Computed values

Within DFT (LDA), HfO2:Be (Pca2₁, 9.38% cation-site substitution, 4.69% of O sites vacant for charge balance) (stress-free, one quasi-random Hf29Be3O61 cell) (remark: not checked against measurements; the polar phase is strongly distorted; a more distorted form of the stress-free polar phase is lower) is found to have an ε∞ (mean) of 4.91.

Within r2SCAN+rVV10, HfO2 in the tetragonal P42/nmc structure with Co replacing 6.25% of the cations, charge-balanced by vacancies on 3.12% of the O sites (stress-free, one quasi-random Hf30Co2O62 cell) (remark: not checked against measurements; the tetragonal cell is distorted, and is tetragonal only on average) is found to have an ε∞ (mean) of 4.71.

Within DFT (LDA), Hf0.5Zr0.5O2 in the tetragonal P42/nmc structure with Al replacing 12.5% of the cations and F replacing 6.25% of the anions (stress-free, one quasi-random Hf14Zr14Al4O60F4 cell) (remark: not checked against measurements; the tetragonal cell is distorted, and is tetragonal only on average) is found to have an ε∞ (mean) of 4.99.

Within r2SCAN+rVV10, dual cation-doped m-ZrO2 (P21/c) with Al on 6.25% and Sc on 6.25% of cation sites and charge-compensating vacancies on 3.12% of O sites (stress-free, one quasi-random Zr28Al2Sc2O62 cell) (remark: not checked against measurements) is found to have an ε∞ (mean) of 4.72.

Within DFT (r2SCAN), tetragonal (P42/nmc) Hf0.5Zr0.5O2 with Mg on 3.12% of the cation sites and compensating vacancies on 1.56% of the O sites (clamped to the polar phase's (001) plane at -2% biaxial strain, in its own lowest orientation, one quasi-random Zr16Hf15MgO63 cell) (remark: not checked against measurements; the tetragonal cell is distorted, and is tetragonal only on average) is found to have an ε∞ (mean) of 4.81.

Within DFT (r2SCAN), polar orthorhombic (Pca21) ZrO2 with Gd on 12.5% of the cation sites and compensating vacancies on 3.12% of the O sites ((111) film at +2% biaxial strain, one quasi-random Zr28Gd4O62 cell) (remark: not checked against measurements; the polar phase is strongly distorted; a more distorted form of the stress-free polar phase is lower) is found to have an ε∞ (mean) of 4.84.

HfO2 in the tetragonal P42/nmc structure with Cd replacing 9.38% of the cations, charge-balanced by vacancies on 4.69% of the O sites (stress-free, one quasi-random Hf29Cd3O61 cell) was studied in DFT-PBEsol (remark: not checked against measurements; the tetragonal cell is distorted, and is tetragonal only on average), where its ε∞ (mean) equals 5.08.

Within r2SCAN+rVV10, Si-doped tetragonal HfO2 (P42/nmc) with 6.25% of the cation sites substituted (clamped to the polar phase's (111) plane at -3% biaxial strain, in its own lowest orientation, one quasi-random Hf30Si2O64 cell) (remark: not checked against measurements; the tetragonal cell is distorted, and is tetragonal only on average) is found to have an ε∞ (mean) of 4.58.

(In, Ta) co-doped monoclinic Hf0.5Zr0.5O2 (P21/c) with 3.12% In and 3.12% Ta on the cation sites (stress-free, one quasi-random Hf15Zr15InTaO64 cell) was studied in hybrid DFT (HSE06) (remark: not checked against measurements), where its ε∞ (mean) equals 4.40.

polar orthorhombic Hf0.5Zr0.5O2 whose cation sites are 3.12% Gd and 3.12% Ga, with 1.56% of the O sites vacant to compensate (stress-free, one quasi-random Hf15Zr15GdGaO63 cell) was studied in DFT (LDA) (remark: not checked against measurements), where its ε∞ (mean) equals 5.27.

Within hybrid DFT (HSE06), t-phase ZrO2 (space group P42/nmc) with 6.25 cation% Sc and 3.12 cation% Mo (stress-free, one quasi-random Zr29Sc2MoO64 cell) (remark: not checked against measurements) is found to have an ε∞ (mean) of 4.74.

HfO2 in the tetragonal P42/nmc structure with In replacing 6.25% of the cations, charge-balanced by vacancies on 1.56% of the O sites (clamped to the polar phase's (111) plane at +2% biaxial strain, in its own lowest orientation, one quasi-random Hf30In2O63 cell) was studied in DFT (LDA) (remark: not checked against measurements; the tetragonal cell is distorted, and is tetragonal only on average), where its ε∞ (mean) equals 5.10.